Calculated properties

Q: What does DFT (LDA) give for a two-dimensional crystal of monoclinic Pt1 S4 Sn1 [No. 10] (1L)?
A: The VBM depth below vacuum is 6.25 eV.

Task: estimate the DFT (r2SCAN) result for rhombohedral Al1 Lu3 O6 [No. 148].
Answer: formation energy from the elements -3.71 eV/atom

Task: estimate the hybrid DFT (HSE06) result for a sheet of CrSBr [Pmmn] (2 layers).
Answer: EA 5.09 eV

Task: estimate the r²SCAN+D4 result for cubic Cd1 O1(110) [No. 216] (t_film = 9.1 Å).
Answer: VBM depth below vacuum 5.82 eV